HSE06-D3(BJ) on r2SCAN+rVV10 geometries run on single C atom on free-standing monolayer 1H-WSe₂ with two Se vacancies, one per face, as close together as possible, at the transition state for permeation (remark: bonds of the sheet break open) finished: calculated gap between the filled and empty levels at Γ (in a periodic sheet of 79 atoms) = 1.56 eV
HSE06-D3(BJ) on r2SCAN+rVV10 geometries run on one Ne atom on free-standing monolayer 1H-MoS2 with two S vacancies, one in each face and as close as they can be, in its physisorption well finished: calculated gap between the filled and empty levels at Γ (in a periodic sheet of 79 atoms) = 1.69 eV
r2SCAN+rVV10 run on one F atom on free-standing monolayer h-BN with a 21.8° tilt boundary of pentagons and heptagons, with B-B bonds, the relaxed defect's two sides differ, and one is called the upper, where it lands from below (remark: the gap may be that of the cell's other boundary) finished: calculated gap between the filled and empty levels at Γ (in a periodic sheet of 96 atoms) = 2.09 eV
HSE06-D3(BJ) on r2SCAN+rVV10 geometries run on one Si atom on free-standing monolayer h-BN, 21.8° tilt grain boundary (pentagons and heptagons, B–B bonds), at the permeation transition state, relaxed defect with two inequivalent sides, one labeled upper (remark: bonds of the sheet break open; the gap may be that of the cell's other boundary) finished: calculated gap between the filled and empty levels at Γ (in a periodic sheet of 96 atoms) = 3.14 eV
r2SCAN+rVV10 run on one N₂ molecule on free-standing monolayer 1H-MoS₂ with a vacancy of one Mo and all its six S neighbours, physisorbed (remark: the molecule can also react with the sheet) finished: calculated gap between the filled and empty levels at Γ (in a periodic sheet of 74 atoms) = 0.26 eV